Calculated properties

Calculations on a neutral native Rb interstitial (Rb$_{i}$) in rhombohedral Rb$_3$PoH [R-3m, rhombohedral] (calculated in a cell of 35 atoms) with DSH (remark: doubtful) yield a net spin moment of the cell of 1 μB.
With r²SCAN+D3(BJ)-ATM, we obtain for P replacing S (P$_{S}$) (site 1 of 7) in trigonal Hf$_2$Zr$_2$S$_7$Se [P3m1, trigonal] (substitution level 1/28) (remark: doubtful) a net spin moment of the cell of 0.999 μB.
With DFT-PBEsol, we obtain for a neutral Cd vacancy (V$_{Cd}$) (next to 4 Te) in rhombohedral Cd$_4$Zn$_3$Se$_2$Te$_5$ [R3m, rhombohedral] (calculated in a cell of 42 atoms) (remark: doubtful) a net spin moment of the cell of 0.207 μB and a largest spin moment on one atom of 0.030 μB.
Calculations on O replacing N (O$_{N}$) in tetragonal NaTaN$_2$ [I-42d, tetragonal] (substitution level 1/16) with DFT-HSE06 (remark: doubtful) yield a net spin moment of the cell of 0.500 μB and a largest spin moment on one atom of 0.029 μB.
With DFT-HSE06, we obtain for a neutral Ag vacancy in KAgCl3 [C2/c] (30-atom cell) (remark: doubtful) a net spin moment of the cell of 1 μB and a largest spin moment on one atom of 0.286 μB.
With DFT (LDA), we obtain for a neutral native B interstitial (B$_{i}$) in rhombohedral Al$_2$B$_4$N$_5$As [R3, rhombohedral] (calculated in a cell of 48 atoms) a net spin moment of the cell of 1 μB and a largest spin moment on one atom of 0.140 μB.
Calculations on Na replacing Ca (Na$_{Ca}$) (site 1 of 2) in monoclinic calcium molybdate [C2/m, monoclinic] (substitution level 1/4) with vdW-DF-cx yield a net spin moment of the cell of 1 μB and a largest spin moment on one atom of 0.258 μB.
With DFT-PBEsol, we obtain for Bi replacing Ge (Bi$_{Ge}$) (site 2 of 2) in rhombohedral MgSnGe$_2$O$_6$ [R3, rhombohedral] (substitution level 1/8) (remark: doubtful) a net spin moment of the cell of 0.471 μB and a largest spin moment on one atom of 0.029 μB.
Calculations on a neutral Al vacancy (V$_{Al}$) (site 4 of 4) in monoclinic ordered Sc$_{0.5}$Al$_{0.5}$N [Pm, monoclinic] (calculated in a cell of 32 atoms) with DFT-r2SCAN yield a net spin moment of the cell of 3 μB and a largest spin moment on one atom of 0.593 μB.
Calculations on B substituting for C (site 5 of 8) in Zr3Si5C8 [P3m1] (1 in 24) with r²SCAN+D3(BJ) yield a net spin moment of the cell of 1 μB and a largest spin moment on one atom of 0.333 μB.
With rVV10, we obtain for a neutral O vacancy (V$_{O}$) (site 3 of 4) in monoclinic CuI$_2$O$_6$ [P2$_1$/m, monoclinic] (calculated in a cell of 36 atoms) a net spin moment of the cell of 4 μB and a largest spin moment on one atom of 0.629 μB.
Calculations on Ga replacing Pb (Ga$_{Pb}$) in hexagonal PbZnSe$_2$ [P6$_3$mc, hexagonal] (substitution level 1/8) with rev-vdW-DF2 yield a net spin moment of the cell of 0.998 μB and a largest spin moment on one atom of 0.244 μB.